Computed values

When Zn2SnSiP4 [I-4] is calculated with GW (G₀W₀@r²SCAN), the calculated least direct gap is 2.27 eV, the quasiparticle weight at valence top is 0.77, the quasiparticle weight at conduction bottom is 0.79, the calculated band gap with spin-orbit coupling is 2.04 eV and the calculated least direct gap with spin-orbit coupling is 2.25 eV. When Os₂NbTaLi₂Si₂ [P4̄m2, #115] is calculated with HSE06, the calculated least direct gap is 2.18 eV, the calculated band gap with spin-orbit coupling is 0.75 eV and the calculated least direct gap with spin-orbit coupling is 2.13 eV.